With a mean-field microkinetic model on rev-vdW-DF2 (worse than guessing on published processes), we obtain for thermal ALD of Pt on Pt(111) from Pt(CH3)3Cp, then N2O (doses: 10 Pa for 2 s then 100 Pa for 10 s, with 5 s purges) (remark: this model missed its lab check; the precursor already loosens a ligand as it lands; the model has no sink for the precursor's carbon, so any that stays limits growth; self-limited growth, with solid C favoured) a net Pt growth per cycle (300 °C) of 0.43 atoms/nm².